Simulation summary

alpha-aluminum oxide, complex formed by O-site N and O-site N, charge-state-specific ground-state geometry | DFT-r2SCAN (remark: the supercell may bias an open shell's anisotropy; not checked against measurements) | slope of the formation energy with tensile biaxial strain in the (001) plane (charge +2, Fermi level at the valence band top) -94 meV/% | slope of the formation energy with tensile strain under uniaxial stress along [100] (charge +2, Fermi level at the valence band top, minimum over orientations) -62 meV/% | slope of the formation energy with tensile strain under uniaxial stress along [100] (charge +2, Fermi level at the valence band top, maximum over orientations) -16 meV/%
(2×1)-reconstructed Si0.5Ge0.5(100) with each dimer atom capped by a single H, Cl atom (in Cl2HMoO; bonded to Mo; one of 2 alike) of reacted MoO2Cl2 (split into Cl2HMoO (with H from the slab, on Ge) and O (on Si)), surface coverage 0.82 nm⁻² | r2SCAN ΔSCF on r2SCAN+rVV10 geometries (remark: its lab check passed, but had no case like this; one random arrangement of the alloy; other products may be lower; less sure, as electrons probably drifted into a level that the hole pulls down) | core-level Cl 2p3/2 binding energy (from the vacuum level of the adsorbate-free surface, calibrated to one measured line) 203.80 eV
OH/H-terminated Si(100)-(2×1) (one of each per dimer, all OH on the same side of the dimer row), S atom (bonded to 2 Si of the surface) of adsorbed atomic S, surface coverage 0.85 nm⁻² | r2SCAN ΔSCF on r2SCAN+rVV10 geometries (remark: its lab check passed, but had no case like this; a bond of the surface opens) | core-level S 2p3/2 binding energy (from the vacuum level of the adsorbate-free surface, calibrated to one measured line) 166.25 eV
MoSi2-type Hf2Cu, cell and coordinates from the r²SCAN meta-GGA | r2SCAN + SOC | product ρλ of resistivity and mean free path (constant mean free path, along a) 16.6 ×10⁻¹⁶ Ω m² | product ρλ of resistivity and mean free path (constant mean free path, along c) 30.8 ×10⁻¹⁶ Ω m² | product ρλ of resistivity and mean free path (constant mean free path, from the conductivity's mean over directions) 19.6 ×10⁻¹⁶ Ω m²
Cu in Fm-3m, B-P pair (interstitial B and P on Cu's site), 108-site supercell | DFT-r2SCAN | B-P distance (in the most stable configuration found) 1.86 Å
breakdown of CCHCHCHC already adsorbed on ruthenium (10-11) into CHCHCHC* and adsorbed C | harmonic transition-state theory on optB88-vdW//rev-vdW-DF2 (remark: the same calculation in rev-vdW-DF2 missed its lab check on barriers) | log10 of the forward rate constant in s⁻¹ (200 °C) -0.6 | log10 of the forward rate constant in s⁻¹ (300 °C) 1.8 | log10 of the forward rate constant in s⁻¹ (400 °C) 3.5 | log10 of the backward rate constant in s⁻¹ (300 °C, per site at unit coverages) -1.9
BaSnO3 with the perovskite structure, (110) film at +2% biaxial strain, space group Ibam, pseudocubic axes a ≤ b, single domain at 0 K and fixed strain | DFT (LDA) (remark: not checked against measurements; the gap is narrow, which makes responses unsure) | lowest principal static permittivity 19.2 | middle principal static permittivity 22.9 | highest principal static permittivity 23.1
pristine (001) facet of monoclinic-phase WO3, ordered monolayer of the carboxylic acid C11H5F17O2 (R-COOH → RCOO* + H*, R = 1H,1H,2H,2H-perfluorodecyl, H* on a surface anion) | optB88-vdW on rev-vdW-DF2 geometries (remark: this kind of calculation missed its lab check; at one density or more, protons moved, so the layer isn't quite the equation's product) | packing density with the lowest energy per molecule (out of 1.84 and 3.69) 3.69 molecules/nm²
HCl adsorbed on clean cubic TaN(100) (distorted), coverage 0.65 per nm², reacted: split into Cl (on Ta) and H (on Ta), 1 Cl-H bond opened | r2SCAN+rVV10 (remark: the thin slab distorts; the surface is metastable, as it has a lower form) | shortest bond from adsorbate Cl to surface Ta 2.39 Å | shortest bond from adsorbate H to surface Ta 1.78 Å
Sc in P63/mmc, slip by 1/3[1-100] on (0001) | RPBE on r2SCAN geometries (remark: not checked against measurements) | unstable stacking fault energy (relaxed only along the normal) 228 mJ/m² | fault energy after the whole slip (relaxed only along the normal) 165 mJ/m²
an intermediate of the gas-phase ligand exchange ReCl5 + AlH3 → ReHCl4 + AlH2Cl, triplet, with both the old and the new bonds, off the path | ωB97X-D3(BJ) | entropy at 298 K and 1 bar relative to the separated reactants -144.0 J/(mol K) | Re-Al distance (additional bond between the two reactants) 2.93 Å | Re-Al Mayer bond order (additional bond between the two reactants) 0.22 | total Hirshfeld charge on the first reactant's atoms 0.01 e | net spin population on the first reactant's atoms 1.98
freestanding Hf0.5Zr0.5O2 membrane with (111) faces and 8 cation layers, derived from the monoclinic P21/c polymorph, alternating Hf and Zr planes, in-plane lattice parameters relaxed, as-cut areas used, clean surfaces | r2SCAN+rVV10 (remark: not checked against measurements) | effective coordination number in cation layer 7 (counted from the face with the higher vacuum level) 6.7 | effective coordination number in cation layer 8 (counted from the face with the higher vacuum level) 5.6
SiO2 on polar-face GaN, O atom (bonded to 2 Si at 1.60 to 1.61 Å with an angle of 162°; 6.0 Å into the amorphous SiO2 from the interface at the N face (000-1) of GaN) in a stack | r2SCAN ΔSCF on HSE06 geometries (remark: atoms' shifts narrowly missed their lab check; one small model of the interface) | core-level O 1s binding-energy shift (relative to the mean line inside the amorphous SiO2) -0.03 eV
beta-Ga2O3 in C2/m, Pt on Ga's site, on the Ga site with 6 O neighbours at a mean 2.00 Å, net spin 0 μB at charge +1 and 1 μB at charge 0 | HISS | mass-weighted displacement ΔQ between the charge states (+1/0) 2.33 amu^½ Å | largest displacement of an atom between the charge states (+1/0) 0.28 Å
niobium trialuminide(101) surface in #139, outer planes as cut: Al/Al/Nb/Al at depths of 0.0/0.9/1.8/2.6 Å, axes: 3.8 × 3.8 × 8.6 Å | rev-vdW-DF2 (remark: not checked against measurements) | surface energy (at mid-range chemical potentials) 2.0 J/m² | surface energy (Al-poor limit) 2.1 J/m² | surface energy (Al-rich limit) 1.9 J/m²
F2 adsorbed on a free monolayer of WSe2, coverage 0.66 per nm², reacted: split into 2 × F (on Se), 1 F-F bond opened | rev-vdW-DF2//r2SCAN+rVV10 (remark: not checked against measurements) | reactive adsorption energy from the gas (negative if exothermic) -1.98 eV
CCHCHCHCCH2CH2CO adsorbed on Rh(211) | rev-vdW-DF2 | net Bader charge on the adsorbate -0.83 e | work function change on adsorption (one adsorbate per 1.07 nm²) -0.76 eV | highest harmonic wavenumber of the adsorbate 3003 cm-1
polar orthorhombic Hf0.5Zr0.5O2 (space group 29) with cation-site Ca at 3.12% and compensating O vacancies on 1.56% of the O sublattice, film orientation (111), -2% biaxial strain, Zr16Hf15CaO63 simulation cell, one quasi-random structure | r2SCAN+rVV10 | effective coordination number of Ca 6.0 | mean bond length of Ca 2.282 Å | effective coordination number of Hf 6.7 | mean bond length of Hf 2.115 Å | effective coordination number of Zr 6.7 | mean bond length of Zr 2.130 Å
a-Ta2O5 slab with 4.7 surface OH per nm², reaction C6H6N* + H2 → aniline + H* at a full inhibitor layer of aniline (bound by aniline + OH* → C6H6N* + H2O; 3.9 per nm²), A = 1.27 nm², P = 10 Pa | transition-state theory on optB88-vdW//r2SCAN+rVV10 (remark: r2SCAN+rVV10 missed its lab check on layers' densities and losses; one patch of a glass that a learned potential made; the loss may only thin the layer; the slab has a lower form) | log10 of the net rate per site in s⁻¹, ignoring competing reactions (150 °C) -13.4 | log10 of the net rate per site in s⁻¹, ignoring competing reactions (250 °C) -10.2 | log10 of the net rate per site in s⁻¹, ignoring competing reactions (350 °C) -8.1 | log10 of the net rate per site in s⁻¹, ignoring competing reactions (450 °C) -6.6
aqueous half-reaction [IrCl4(H2O)2] + e⁻ ⇌ [IrCl4(H2O)2]⁻ | ωB97M-V/C-PCM//B3LYP-D4 with no outer waters and a literature proton hydration energy (remark: the same calculation in ωB97M-V/SMD missed its lab check) | standard reduction potential vs SHE 2.01 V
(2,4-dimethylpentadienyl)(ethylcyclopentadienyl)ruthenium adsorbed on hydroxylated monoclinic HfO2(-111), with 2.3 terminal OH and 2.3 bridging OH per nm², molecular adsorption, coverage 0.76 nm⁻² | rev-vdW-DF2//r2SCAN+rVV10 (remark: not checked against measurements) | adsorption energy (negative if bound) -0.92 eV
bare Ru(0001) versus 4H-SiC(0001), with one H on each top Si atom, initial uptake of bis(ethylcyclopentadienyl)ruthenium with no inhibitor, 10 Pa precursor partial pressure | transition-state theory on r2SCAN+rVV10 (no better than guessing on published processes) (remark: this method missed its lab check on sticking probabilities; first steps on ideal surfaces, not a film's selectivity; this approach missed its lab check on selectivity; uptake on H-terminated SiC is rough; uptake on Ru(0001) may be too high) | log10 of the uptake rate on Ru(0001) over that on H-terminated SiC (150 °C) 38.4 | log10 of the uptake rate on Ru(0001) over that on H-terminated SiC (250 °C) 31.9 | log10 of the uptake rate on Ru(0001) over that on H-terminated SiC (350 °C) 27.5
a-InGaZnO (In:Ga:Zn = 5:1:6), O atom (bonded to 1 In and 3 Zn; 2.87 Å from the defect) at interstitial H (charge -1; as a hydroxyl; nearest metals In at 2.2 Å, Zn at 2.4 Å, Zn at 2.5 Å, In at 2.5 Å and In at 2.9 Å) | DFT-r2SCAN (remark: such values missed their lab check; a learned potential made the glass; metals trap two of the electrons, and in HSE06 such forms are almost never as stable as charge +1; includes a lasting rearrangement of the glass) | quadrupole coupling C_Q of ¹⁷O 2.35 MHz | field-gradient asymmetry η 0.36
reactant complex of the gas-phase reaction MoOF4 + Si(OH)3(Si(OH)3) → MoO(Si(OH)3)F3 + SiF(OH)3, singlet; second reactant: a molecular model of an oxygen vacancy, which is an Si-Si bond; surface modeled: silica | PW6B95-D3(BJ)//ωB97X-D3(BJ) (remark: not checked against measurements) | enthalpy at 298 K relative to the separated reactants -80.8 kJ/mol
gaseous CrO2, name: chromium dioxide | binary-encounter-Bethe (BEB) theory on Hartree-Fock orbitals with an ωB97M-V threshold (remark: not checked against measurements; its ionization threshold is unsure; Hartree-Fock's electronic state may differ from DFT's) | total electron-impact ionization cross section at 100 eV 5.40 Å² | total electron-impact ionization cross section at 200 eV 4.89 Å² | total electron-impact ionization cross section at 500 eV 3.22 Å² | total electron-impact ionization cross section at 1000 eV 2.05 Å²
anatase (titania), Ti-site Ru | DFT-HSE06 | emission width at 300 K (hole capture at charge 0) 0.63 eV
w-GaN:Sc with Sc at 16.7% of cation sites, single-domain (0001) epitaxial film, -2% biaxial strain, alloy modeled by one Ga40Sc8N48 SQS | DFT-r2SCAN (remark: not checked against measurements) | piezoelectric constant e33 0.71 C/m² | piezoelectric constant e31 -0.60 C/m² | piezoelectric constant e15 -0.39 C/m² | piezoelectric constant e31,f of a clamped film -0.84 C/m²
amorphous indium-gallium oxide (1:2 In:Ga), Ga atom (bonded to 4 O; 3.35 Å from the defect) at interstitial H (charge -1; as H on metal; nearest metals Ga at 1.8 Å, In at 1.9 Å, In at 2.7 Å, Ga at 2.9 Å and Ga at 3.4 Å) | DFT-r2SCAN (remark: not checked against measurements; a learned potential made the glass; usually not the lowest form at this charge; without the cell's charged background, about 0.2 eV higher per unit of positive charge; with the core hole its sign may differ) | initial-state Ga 1s binding-energy shift (relative to its element's mean in the defect-free film) -0.54 eV | initial-state Ga 1s binding-energy shift (relative to the same atom without the defect) -0.11 eV
SiMe3F adsorbed on bare NiSi(010), in the setting Pnma, whose b is the shortest axis, coverage 0.89 per nm², reacted: split into SiC3H9 (on Si) and F (on Si), 1 Si-F bond opened | r2SCAN+rVV10 (remark: not checked against measurements; the thin slab distorts; the surface is metastable, as it has a lower form; other products may be lower) | reactive adsorption energy from the gas (negative if exothermic) -1.58 eV
β-Si3N4(0001) surface with 6.0 NH2 and 6.0 NH groups per nm², N atom (in C4H14HfN3; bonded to 2 H and Hf; accepting an H bond from N) of the adsorbed product of the step N-Hf(NMe2)3* + NH3 → N-Hf(NH2)(NMe2)2* + HNMe2 (earlier: Hf(NMe2)4 binds at N-H and loses NMe2 as HNMe2), surface coverage 0.67 nm⁻² | HSE06 ΔSCF on r2SCAN+rVV10 geometries (remark: its lab check passed, but had no case like this; the product may have lower forms) | core-level N 1s binding energy (from the vacuum level of the adsorbate-free surface, calibrated to one measured line) 401.18 eV | core-level N 1s binding-energy shift (relative to the substrate's own line) 0.74 eV
isolated system of one neutral oxygen atom and one neutral copper atom, state: lowest found, energy reference: free atoms | scalar-relativistic MP2 (remark: not checked against measurements) | interaction energy (0.4 Å apart) 903.9 eV | interaction energy (0.45 Å apart) 626.8 eV | interaction energy (0.5 Å apart) 442.7 eV | interaction energy (0.6 Å apart) 234.4 eV | interaction energy (0.7 Å apart) 132.1 eV | interaction energy (0.8 Å apart) 77.24 eV
In0.5Ga0.5As(110) (clean surface), surface As atom (bonded to 2 Ga and In; 0.2 Å below the surface's top heavy atom; one of 3 alike) | HSE06 ΔSCF on r2SCAN+rVV10 geometries (remark: its lab check passed, but had no case like this; the alloy is an ordered stand-in) | core-level As 3d5/2 binding-energy shift (relative to the substrate's own line) -0.19 eV